DFT results

one-shot HSE06 on r2SCAN+rVV10 orbitals and geometries gives a free-standing (100) slab of polar orthorhombic (Pca21) HfO₂ with 6 cation layers (polar axis c, with 1 H2O taken up on each face per 25 Å² cell) (remark: not checked against measurements; sensitive to the arrangement of H; the k-mesh can miss a band edge) a bulk-referenced electron affinity (average of the two surfaces) of 1.74 eV. one-shot HSE06 on r2SCAN+rVV10 orbitals and geometries gives a free-standing (001) film of 6 cation layers cut from polar orthorhombic (Pca21) ZrO2 (polar axis c, at -3% biaxial strain, with 1 × (OH⁻ added on the positive face and H⁺ added on the negative face) per 25 Å² cell) (remark: not checked against measurements; sensitive to the arrangement of H; the k-mesh can miss a band edge) an EA (bulk band edge, positive polar face) of 1.85 eV and an electron affinity (EA) based on the bulk conduction band edge, on the face with negative polarisation charge of 2.59 eV. HSE06 on r2SCAN+rVV10 geometries predicts that a free-standing (-101) film of 8 cation layers cut from monoclinic (P21/c) Hf0.5Zr0.5O2 (Hf and Zr in alternate planes, with 1 × (3 O replaced by 2 N) on each face per 35 Å² cell) (remark: not checked against measurements; the k-mesh can miss a band edge) has a bulk-referenced electron affinity (average of the two surfaces) of 2.31 eV. r2SCAN+rVV10 predicts that an unsupported (100) thin film of I41/amd anatase TiO₂ with a thickness of 3 metal-atom layers (bare) (remark: not checked against measurements; it may have no barrier to the lower form; only metastable; the k-mesh can miss a band edge) has a bulk-referenced electron affinity (average of the two surfaces) of 4.52 eV.